Calculations on a Si dangling bond (backed by three Si, a centre of the Pb family) near the interface of SiO2 on Si(001) (model 2) (1.2 Å into the Si from interface 2, total charge 0, reaction: Si-H + NH3 → Si-NH2 + H2) with r²SCAN+rVV10 + transition-state theory with a kT/h prefactor (remark: one path at one site in one model; the bonds that change differ from those named; the products have a lower arrangement; not checked against measurements) yield a base-10 logarithm of the reverse rate constant (s⁻¹) including zero-point energy at 125 °C of 6.0 and a base-10 logarithm of the reverse rate constant (s⁻¹) including zero-point energy at 400 °C of 9.1.

With HISS + transition-state theory with a kT/h prefactor, we obtain for a Ge dangling bond (backed by two Ge and one O) near the interface of GeO2 on Ge(001) (0.9 Å into the Ge from interface 1, total charge 0, reaction: among the atoms of Ge-H + HCl, a step that breaks Ge-H and O-H and forms Ge-Cl and H-H) (remark: one path at one site in one model; a more direct path may be much lower; the products have a lower arrangement; not checked against measurements) a base-10 logarithm of the reverse rate constant (s⁻¹) including zero-point energy at 125 °C of 10.9 and a base-10 logarithm of the reverse rate constant (s⁻¹) including zero-point energy at 400 °C of 11.9.

Calculations on the •Si≡Si3 defect near the Al<sub>2</sub>O<sub>3</sub>/Si(001) interface (0.9 Å into the Si from interface 1, the upper (001) face of Si against Al2O3, total charge -1, reaction: Si-H + H in a bond of the channel → bare Si + H2) with HSE06 + transition-state theory with a kT/h prefactor (remark: one path at one site in one model; the atom ends bonded to another, not bare; the bonds that change differ from those named; the products have a lower arrangement; this method missed its lab check) yield a base-10 logarithm of the reverse rate constant (s⁻¹) including zero-point energy at 125 °C of 0.0 and a base-10 logarithm of the reverse rate constant (s⁻¹) including zero-point energy at 400 °C of 5.5.

With HISS + transition-state theory with a kT/h prefactor, we obtain for an O vacancy near the interface of amorphous Al2O3 on β-Ga2O3(-201) (3.1 Å into the amorphous Al2O3 from interface 1, total charge +2, reaction: H in the O vacancy + H on a nearby anion → the vacancy + H2) (remark: one path at one site in one model; not checked against measurements) a base-10 logarithm of the reverse rate constant (s⁻¹) including zero-point energy at 125 °C of 10.2 and a base-10 logarithm of the reverse rate constant (s⁻¹) including zero-point energy at 400 °C of 11.5.